ZrMoS3Te (P3m1), neutral S interstitial, 24-atom cell | PBE+D3(BJ) (remark: doubtful: the average over energy may be far from the value at the Fermi level itself, and can even change the other way) | density of states within about 0.4 eV of the Fermi level 0.417 states/eV per atom